Simulation summary

Cd2PI (R3m), -0.5% biaxial strain in the (0001) plane by DFT (LDA) -> energy difference ΔE with respect to the unstrained lattice 0.497 meV per atom, average in-plane stress (σ$_{xx}$ + σ$_{yy}$)/2 (tensile > 0) -0.541 GPa
rutile O$_2$Sn (#136), +0.8% uniaxial strain along [001] by PBE+D3(BJ) -> energy difference ΔE with respect to the unstrained lattice 0.661 meV per atom, stress along the uniaxial loading direction (positive for tension) 2.241 GPa
Ge$_3$Ni$_2$Pt$_2$Si (#6), +1.12% shear strain between [001] and [010] by MACE-MPA-0 (machine-learned potential) -> energy difference ΔE with respect to the unstrained lattice 0.263 meV per atom, shear stress 0.502 GPa
AlAsBrCu (#24), +1.6% biaxial strain in the (001) plane, other dimensions held by PET-OMAD-S (machine-learned potential) -> energy difference ΔE with respect to the unstrained lattice 2.911 meV per atom, average in-plane stress (σ$_{xx}$ + σ$_{yy}$)/2 (tensile > 0) 1.205 GPa
InN$_4$Sc$_2$Y (#139), -2.4% uniaxial strain along [110] by SevenNet-0 (machine-learned potential) -> energy difference ΔE with respect to the unstrained lattice 5.829 meV per atom, stress along the uniaxial loading direction (positive for tension) -6.085 GPa
Ba$_2$O$_6$SnTi (#123), -2.25% biaxial strain in the (001) plane by DFT (LDA) -> energy difference ΔE with respect to the unstrained lattice 16.39 meV per atom, average in-plane stress (σ$_{xx}$ + σ$_{yy}$)/2 (tensile > 0) -9.483 GPa
ZrRuSi (P-62m), -1% biaxial strain in the (0001) plane by PET-OMAD-S (machine-learned potential) -> energy difference ΔE with respect to the unstrained lattice 2.072 meV per atom, average in-plane stress (σ$_{xx}$ + σ$_{yy}$)/2 (tensile > 0) -2.181 GPa
hexagonal WO3 (P6/mmm), +0.8% uniaxial strain along [0001] by PET-OMAD-S (machine-learned potential) -> energy difference ΔE with respect to the unstrained lattice 1.628 meV per atom, stress along the uniaxial loading direction (positive for tension) 4.294 GPa
YInGa2O6 (P-3m1), +1.5% biaxial strain in the (0001) plane by PET-OMAD-S (machine-learned potential) -> energy difference ΔE with respect to the unstrained lattice 3.725 meV per atom, average in-plane stress (σ$_{xx}$ + σ$_{yy}$)/2 (tensile > 0) 3.232 GPa
FeGe$_2$Ni (#26), -2.25% biaxial strain in the (001) plane by PET-OMat-S (machine-learned potential) -> energy difference ΔE with respect to the unstrained lattice 7.344 meV per atom, average in-plane stress (σ$_{xx}$ + σ$_{yy}$)/2 (tensile > 0) -4.099 GPa
Mo$_2$TaW (#10), +2% biaxial strain in the (001) plane, other dimensions held by EAM (force field) -> energy difference ΔE with respect to the unstrained lattice 23.16 meV per atom, average in-plane stress (σ$_{xx}$ + σ$_{yy}$)/2 (tensile > 0) 10.89 GPa
CoFe (#166), +1.5% uniaxial strain along [0001] by PET-OMat-S (machine-learned potential) -> energy difference ΔE with respect to the unstrained lattice 1.604 meV per atom, stress along the uniaxial loading direction (positive for tension) 3.022 GPa